Simulation summary

At the ωB97X-D3(BJ) level, gaseous LaCp2(SiH3)⁻ (doublet, anion of: bis(cyclopentadienyl)(silyl)lanthanum) shows a center-to-ligand d_min(La–C) of 2.771 Å, a center-to-ligand d_max(La–C) of 2.834 Å, an interatomic distance d(La-Si) of 3.044 Å, a Cp–La–Cp bond angle of 128 ° and an angle between the La–Cp centroid vector and the La–Si bond of 100 °.